Crystal  Space group  System  Theory  Remark  Result  experiment
Cu3 S4 Sb1  P-43m, #215  chemically ordered, P-42m  BLYP  doubtful: a label or description may not fit the structure that was computed  DOS near E_F (about ±0.4 eV) 0.328 states/eV per atom  -
Ge3 Mo1 W4  I4/mcm, #140  -  HSE06  -  DOS near E_F (about ±0.4 eV) 0.449 states/eV per atom  -
Hf3 K1 O2  Immm, #71  -  LDA  -  DOS near E_F (about ±0.4 eV) 0.545 states/eV per atom  -
Ag1 Cu2 La8  C2/m, #12  biaxial ε_∥ = -2.4%, (010) plane  TPSS  -  DOS near E_F (about ±0.4 eV) 1.103 states/eV per atom  -
Ge5 Si1 Ti6  C2, #5  -  PBEsol  -  DOS near E_F (about ±0.4 eV) 0.505 states/eV per atom  -
S1 Se7 Ta2 Ti2  P3m1, #156  in the Hf2Ta2SSe7 lattice  r2SCAN+D3(BJ)  -  DOS near E_F (about ±0.4 eV) 0.467 states/eV per atom  -
As1 Au1 Sb1  P2_13, #198  in the AuBiAs lattice  SOGGA  -  DOS near E_F (about ±0.4 eV) 0.410 states/eV per atom  -
Mo2 Se3 Te5 Ti2  Cm, #8  at p = 8 GPa  rev-vdW-DF2  -  DOS near E_F (about ±0.4 eV) 0.664 states/eV per atom  -
C3 Si1 Zr8  R-3m, #166  at p = 4 GPa  AM05  -  DOS near E_F (about ±0.4 eV) 0.561 states/eV per atom  -
FeCu2Al4  R-3m  R-3m order with 50% unlike pairs  PBEsol  doubtful: the average over energy may be far from the value at the Fermi level itself, and can even change the other way  DOS near E_F (about ±0.4 eV) 0.422 states/eV per atom  -
Al3 Ir1 Nb2  P6_3/mmc, #194  -  r2SCAN-L  -  DOS near E_F (about ±0.4 eV) 0.550 states/eV per atom  -
MoWIr6Ge8  R3  -  BEEF-vdW  -  DOS near E_F (about ±0.4 eV) 0.483 states/eV per atom  -
Co2 Cu3 Ni6 Ru4  C2/m, #12  uniaxial strain ε = -2.25% along [010]  HSE12  -  DOS near E_F (about ±0.4 eV) 0.347 states/eV per atom; spin polarization near E_F 1.95 %; largest local magnetic moment (spin contribution) 2.411 Bohr magnetons  -
Mn1 Pd9 Ta2  P4/mmm, #123  -  r2SCAN  -  DOS near E_F (about ±0.4 eV) 0.462 states/eV per atom; spin polarization near E_F 6.88 %; largest local magnetic moment (spin contribution) 4.440 Bohr magnetons  -
Au1 Ni1 Pt1 Zn1  P4/mmm, #123  non-spin-polarized  LDA  -  DOS near E_F (about ±0.4 eV) 0.970 states/eV per atom  -
VSn3SSe7  P3m1  -  LDA  -  DOS near E_F (about ±0.4 eV) 0.326 states/eV per atom; spin polarization near E_F 52.87 %; largest local magnetic moment (spin contribution) 1.277 Bohr magnetons  -
Au3 Ni4  C2/m, #12  AFM, alternating (010) planes  r2SCAN  -  DOS near E_F (about ±0.4 eV) 1.210 states/eV per atom; largest local magnetic moment (spin contribution) 0.431 Bohr magnetons; relative energy E_rel (FM-initialized state taken as zero) 42.70 meV per Ni atom  -
chromium mononitride (CrN)  I4/mmm, #139  uniaxial strain ∥ [100]: -3%, transverse dimensions constant  TASK  -  DOS near E_F (about ±0.4 eV) 0.286 states/eV per atom; largest local magnetic moment (spin contribution) 2.735 Bohr magnetons  unstrained CrN (phase not stated): ordered moment 2.4 μB (for Cr, 77 K)
Mo2VSnSe8  P3m1  -  rev-vdW-DF2  -  DOS near E_F (about ±0.4 eV) 0.653 states/eV per atom; spin polarization near E_F 14.02 %; largest local magnetic moment (spin contribution) 0.997 Bohr magnetons  -
CdGeTeO6  P-31m  -1% biaxial strain in the (0001) plane  rev-vdW-DF2  -  DOS near E_F (about ±0.4 eV) 0.583 states/eV per atom; elastic strain energy 2.680 meV/atom; mean in-plane normal stress in the tension-positive convention -3.108 GPa  -
La2 Ni9 Y1  R-3m, #166  [0001]–[1-100] shear strain: +3.38%  OFR2  -  DOS near E_F (about ±0.4 eV) 0.982 states/eV per atom  -
Mo3 S2 Se6 V1  Pm, #6  -  mBEEF  -  DOS near E_F (about ±0.4 eV) 0.278 states/eV per atom  -
Ga3 In1 La4 Zn4  Pm, #6  -  PBEsol  -  DOS near E_F (about ±0.4 eV) 0.585 states/eV per atom  -
Co1 Rh5  P4/mmm, #123  uniaxial strain ε = -1% along [001]  r2SCAN  -  DOS near E_F (about ±0.4 eV) 1.227 states/eV per atom; largest local magnetic moment (spin contribution) 2.097 Bohr magnetons  -